unsupported (001) nanosheet comprising 6 cationic layers of orthorhombic Pca21-HfO2, polar axis c, 1×2 cell, with 2 × (OH⁻ added on the positive face and H⁺ added on the negative face), doped with 2 N for O and 1 O vacancy per 52 Å² cell, dopants in the outermost cation layer at the polarization's negative face; r2SCAN on r2SCAN+rVV10 geometries (remark: not checked against measurements; sensitive to the arrangement of H); change in E_vac(positive polar face) − E_vac(negative polar face) due to doping: -1.19 eV